Compound, System, Method, Remark, Result
m-HfO₂(001) on a-SiO₂, O atom (bonded to 2 Si at 1.75 Å and 1 Hf at 2.19 Å; 4.4 Å from the defect's centre; 0.3 Å into the amorphous SiO2 from the interface) at an O vacancy (charge +2; 1.9 Å into the amorphous SiO2 from the interface) in a stack, HSE06 ΔSCF, atoms' shifts narrowly missed their lab check; one small model of the interface; includes a wider rearrangement of the stack, core-level O 1s binding-energy shift (relative to the same atom without the defect) 2.16 eV
a-In–Ga–Zn–O with cation ratio In:Ga:Zn = 3:1:1, "O atom (of a hydroxyl; neighbours In at 2.17 Å (which has 6 O), In at 2.23 Å (5 O); H at 0.986 Å; 0.99 Å from the defect) at interstitial H (charge -1; as a hydroxyl; nearest metals In at 2.7 Å, In at 2.7 Å, In at 2.7 Å, In at 2.8 Å and Ga at 3.1 Å)", LAK ΔSCF on r2SCAN geometries, "a learned potential made the glass; metals trap two of the electrons, and in HSE06 such forms are almost never as stable as charge +1; includes a lasting rearrangement of the glass; without the cell's charged background, about 0.2 eV higher per unit of positive charge", core-level O 1s binding-energy shift (relative to its element's mean in the defect-free film) 0.92 eV
a-SiO₂ (4.1 OH/nm²), "O atom (bonded to C and Hf; accepting an H bond from O; one of 4 alike) of intact adsorbed Hf(OiPr)4, at a coverage of 0.34/nm²", HSE06 ΔSCF on r2SCAN+rVV10 geometries, "not checked against measurements; one small patch, and a learned potential made the glass; the surface is metastable, as it has a lower form; at best metastable, as a reacted form is lower", core-level O 1s binding-energy shift (relative to O bonded to C and Hf in gaseous Hf(OiPr)4) -0.06 eV
amorphous Al2O3 between TiN(001) electrodes with 5.2 more O per nm², O atom (bonded to 3 Al at 1.73 to 1.90 Å; 2.8 Å from the defect's centre; 3.5 Å into the amorphous Al2O3 from the electrode's outer plane) at interstitial O (1.7 Å into the amorphous Al2O3 from the electrode's outer plane) in a stack, LAK ΔSCF on r2SCAN geometries, "atoms' shifts narrowly missed their lab check; one small model of the interface; the stack has a lower, rebuilt form; includes a wider rearrangement of the stack; atoms move off their sites", core-level O 1s binding-energy shift (relative to the same atom without the defect) 0.04 eV
model 2 of an amorphous SiO₂ film on amorphous InGaZnO₄, "O atom (bonded to 1 Si at 1.64 Å, 1 In at 2.11 Å and 1 Zn at 2.18 Å; 2.9 Å from the defect's centre; 0.4 Å into the amorphous InGaZnO4 from the interface) at N on O's site with added H (charge 0; 0.6 Å into the amorphous InGaZnO4 from the interface) in a stack", HSE06 ΔSCF, atoms' shifts narrowly missed their lab check; one small model of the interface, core-level O 1s binding-energy shift (relative to the mean line inside the amorphous InGaZnO4 without the defect) 0.71 eV
H-terminated Si(110) (one H per top-layer Si atom), "O atom (in HO4Ru; bonded to Ru, and to Si of the surface; O-Ru 1.99 Å, O-surface Si 1.63 Å) of reacted RuO4 (split into HO3Ru (with H from the slab, on Si) and O (on Si)), at a coverage of 0.80/nm²", PBEsol ΔSCF on r2SCAN+rVV10 geometries, not checked against measurements; other products may be lower, core-level O 1s binding-energy shift (relative to O bonded to Ru in gaseous RuO4) -5.47 eV
(111)-oriented bixbyite In₂O₃ with a bare surface, "O atom (bonded to Mo) of intact adsorbed MoO2Cl2, at a coverage of 0.56/nm²", r2SCAN ΔSCF on r2SCAN+rVV10 geometries, "not checked against measurements; at best metastable, as a reacted form is lower; less sure, as electrons probably drifted into a level that the hole pulls down", core-level O 1s binding-energy shift (relative to O bonded to Mo in gaseous MoO2Cl2) -1.81 eV; final-state (screening) part of the O 1s shift (relative to O bonded to Mo in gaseous MoO2Cl2) -1.57 eV
amorphous Ga-Zn oxide (Ga:Zn = 2:1), "O atom (neighbours Ga at 1.84 Å (which has 4 O), Ga at 1.84 Å (5 O), Zn at 2.05 Å (4 O)), defect-free, quenched sample 5", HSE06 ΔSCF on r2SCAN geometries, not checked against measurements; a learned potential made the glass, core-level O 1s binding-energy shift (relative to its element's mean in the defect-free film) 0.04 eV
amorphous In-Ga oxide (In:Ga = 2:1), "O atom (neighbours Ga at 1.93 Å (which has 4 O), In at 2.10 Å (6 O), In at 2.17 Å (6 O), In at 2.34 Å (7 O)), defect-free, quenched sample 4", HSE06 ΔSCF on r2SCAN geometries, not checked against measurements; a learned potential made the glass, core-level O 1s binding-energy shift (relative to its element's mean in the defect-free film) 0.10 eV
amorphous Al2O3 between TaN(001) electrodes, O atom (bonded to 2 Al at 1.80 to 1.95 Å and 1 Ta at 2.12 Å; 1.9 Å into the amorphous Al2O3 from the electrode's outer plane) in a stack, LAK ΔSCF on r2SCAN geometries, "atoms' shifts narrowly missed their lab check; one small model of the interface; the stack has a lower, rebuilt form; the shift's zero is unsure by a few tenths of an eV", core-level O 1s binding-energy shift (relative to the mean line 3 to 5.5 Å from the metal in the amorphous Al2O3) -1.17 eV
Ga-Zn-O in the amorphous phase (Ga:Zn at. ratio 1:2), "O atom (neighbours Ga at 1.84 Å (which has 4 O), Zn at 1.92 Å (4 O), Zn at 2.15 Å (4 O), Zn at 2.32 Å (4 O); 2.53 Å from the defect) at an O vacancy holding one H (charge +1; as H on metal; the missing O was bonded to 4 Zn; nearest metals Zn at 1.7 Å, Zn at 2.0 Å, Zn at 2.2 Å, Zn at 2.7 Å and Zn at 3.2 Å)", r2SCAN ΔSCF, "not checked against measurements; a learned potential made the glass; without the cell's charged background, about 0.2 eV higher per unit of positive charge", core-level O 1s binding-energy shift (relative to its element's mean in the defect-free film) -0.15 eV
(010)-oriented monoclinic ZrO₂ between two (001)-oriented TiN electrodes, "O atom (bonded to 1 Al at 1.89 Å, 3 Zr at 2.19 to 2.38 Å and 1 Ti at 2.23 Å; bonded to the added Al; 2.2 Å into the monoclinic ZrO2(010) from the electrode's outer plane) at Al on N's site (2.4 Å into the monoclinic ZrO2(010) from the electrode's outer plane) in a stack", PBEsol ΔSCF on r2SCAN geometries, "atoms' shifts narrowly missed their lab check; one small model of the interface; the stack has a lower, rebuilt form; includes a wider rearrangement of the stack; atoms move off their sites; the stack's own moments are left out", core-level O 1s binding-energy shift (relative to the same atom without the defect) 0.57 eV; initial-state part of the O 1s shift (relative to the same atom without the defect) 0.67 eV; final-state (screening) part of the O 1s shift (relative to the same atom without the defect) -0.10 eV
amorphous InGaZnO4 with 6.9 OH per nm², "O atom (in C2H7O3Sn; bonded to H and Sn) of the adsorbed product of the step O-Sn(OMe)3* + H2O → O-Sn(OH)(OMe)2* + MeOH (earlier: Sn(OMe)4 monomer binds at O-H and loses OMe as MeOH), coverage 0.86 per nm²", PBEsol ΔSCF on r2SCAN+rVV10 geometries, "not checked against measurements; one small patch, and a learned potential made the glass; the surface is metastable, as it has a lower form; the product may have lower forms", core-level O 1s binding-energy shift (relative to O bonded to 2 H in gaseous H2O) -3.18 eV
nitrided GeO₂ on (001) germanium, O atom (bonded to 2 Ge at 1.74 to 1.77 Å with an angle of 128°; 3.2 Å from the defect's centre; 0.6 Å into the amorphous GeO2 from the interface) at a Ge dangling bond (backed by three Ge) with added F (charge 0; 0.7 Å into the Ge from the interface) in a stack, PBEsol ΔSCF on HSE06 geometries, atoms' shifts narrowly missed their lab check; one small model of the interface, core-level O 1s binding-energy shift (relative to the same atom without the defect) -0.14 eV; initial-state part of the O 1s shift (relative to the same atom without the defect) -0.24 eV; final-state (screening) part of the O 1s shift (relative to the same atom without the defect) 0.10 eV
amorphous In-Ga-Zn oxide (In:Ga:Zn = 2:1:2), "O atom (neighbours Ga at 1.85 Å (which has 5 O), Zn at 1.97 Å (4 O), In at 2.20 Å (6 O), In at 2.58 Å (6 O)), defect-free, quenched sample 6", LAK ΔSCF on r2SCAN geometries, not checked against measurements; a learned potential made the glass, core-level O 1s binding-energy shift (relative to its element's mean in the defect-free film) -0.42 eV
a-In–Ga–Zn–O with cation ratio In:Ga:Zn = 10:1:1, "O atom (neighbours Zn at 2.02 Å (which has 4 O), In at 2.05 Å (5 O), In at 2.12 Å (6 O)), pristine structure from quench run 6", r2SCAN ΔSCF, not checked against measurements; a learned potential made the glass, core-level O 1s binding-energy shift (relative to its element's mean in the defect-free film) -0.05 eV
baddeleyite (ZrO₂), "silicon dopant on a zirconium site adjacent to a gallium dopant on a zirconium site, charge -1, atom: O with 1 Si at 1.66 Å, 1 Ga at 2.03 Å and 1 Zr at 2.15 Å, 1.7 Å from the defect", HSE06 ΔSCF on r2SCAN geometries, such values missed their lab check, core-level O 1s binding-energy shift (relative to the same site in the perfect crystal) 0.73 eV; core-level O 1s binding-energy shift (relative to the mean over O's sites in the perfect crystal) 0.48 eV
a-Hf₀.₅Zr₀.₅O₂/a-SiO₂ stack, O atom (bonded to 2 Hf at 2.04 to 2.21 Å and 1 Zr at 2.06 Å; 5.1 Å from the defect's centre; 2.8 Å into the amorphous Hf0.5Zr0.5O2 from the interface) at an O vacancy (charge -2; 5.6 Å into the amorphous Hf0.5Zr0.5O2 from the interface) in a stack, HSE06 ΔSCF, atoms' shifts narrowly missed their lab check; one small model of the interface; includes a wider rearrangement of the stack, core-level O 1s binding-energy shift (relative to the mean line inside the amorphous Hf0.5Zr0.5O2 without the defect) -0.44 eV
In-Ga-O in the amorphous phase (In:Ga at. ratio 1:1), "O atom (of a hydroxyl; neighbours Ga at 1.92 Å (which has 4 O), In at 2.17 Å (5 O); H at 0.974 Å; 0.97 Å from the defect) at interstitial H (charge -1; as a hydroxyl; nearest metals Ga at 2.4 Å, In at 2.7 Å, In at 2.8 Å, Ga at 3.0 Å and Ga at 3.1 Å)", LAK ΔSCF on r2SCAN geometries, "a learned potential made the glass; it may ionize in a larger cell; metals trap two of the electrons, and in HSE06 such forms are almost never as stable as charge +1; without the cell's charged background, about 0.2 eV higher per unit of positive charge", core-level O 1s binding-energy shift (relative to its element's mean in the defect-free film) 1.77 eV
"OH-terminated m-HfO₂(-111) (terminal OH: 2.3 nm⁻², bridging OH: 2.3 nm⁻²)", "O atom (bonded to C and Hf, and to Hf of the surface; one of 2 alike) of intact adsorbed Hf(OiPr)4, at a coverage of 0.57/nm²", HSE06 ΔSCF on r2SCAN+rVV10 geometries, not checked against measurements, core-level O 1s binding-energy shift (relative to O bonded to C and Hf in gaseous Hf(OiPr)4) -0.15 eV
In-Ga-O in the amorphous phase (In:Ga at. ratio 1:2), "O atom (of a hydroxyl; neighbours Ga at 1.95 Å (which has 5 O), Ga at 2.06 Å (5 O), In at 2.39 Å (6 O); H at 0.973 Å; 0.97 Å from the defect) at interstitial H (charge +1; as a hydroxyl; nearest metals Ga at 2.3 Å, Ga at 2.4 Å, In at 2.8 Å, Ga at 3.0 Å and Ga at 3.0 Å)", LAK ΔSCF on r2SCAN geometries, "a learned potential made the glass; without the cell's charged background, about 0.2 eV higher per unit of positive charge", core-level O 1s binding-energy shift (relative to its element's mean in the defect-free film) 1.77 eV
In-Ga-O in the amorphous phase (In:Ga at. ratio 3:1), "O atom (neighbours Ga at 1.91 Å (which has 4 O), In at 2.21 Å (6 O), In at 2.21 Å (5 O), In at 2.25 Å (5 O)), pristine structure from quench run 8", LAK ΔSCF on r2SCAN geometries, not checked against measurements; a learned potential made the glass, core-level O 1s binding-energy shift (relative to its element's mean in the defect-free film) 0.59 eV
SiO2 on Si0.5Ge0.5(001) strained to Si, O atom (bonded to 2 Si at 1.60 to 1.63 Å with an angle of 143°; 2.6 Å from the defect's centre; 1.3 Å into the Si0.5Ge0.5 from the interface) at interstitial H (charge +1; 1.8 Å into the Si0.5Ge0.5 from the interface) in a stack, r2SCAN ΔSCF on HSE06 geometries, atoms' shifts narrowly missed their lab check; one small model of the interface; the alloy is an ordered stand-in; includes a wider rearrangement of the stack; includes this model's interface dipole, core-level O 1s binding-energy shift (relative to the mean line inside the amorphous SiO2 without the defect) -0.81 eV
a-In–Ga–Zn–O with cation ratio In:Ga:Zn = 5:1:6, "O atom (neighbours Zn at 1.90 Å (which has 3 O), Zn at 1.95 Å (4 O), Zn at 1.98 Å (4 O), Zn at 2.09 Å (4 O); 2.61 Å from the defect) at an O vacancy (charge +2; the missing O was bonded to 2 In and 2 Zn; nearest metals Zn at 2.1 Å, In at 2.2 Å, In at 2.6 Å, Zn at 2.8 Å and Zn at 3.1 Å)", HSE06 ΔSCF on r2SCAN geometries, "not checked against measurements; a learned potential made the glass; without the cell's charged background, about 0.2 eV higher per unit of positive charge", core-level O 1s binding-energy shift (relative to its element's mean in the defect-free film) 0.83 eV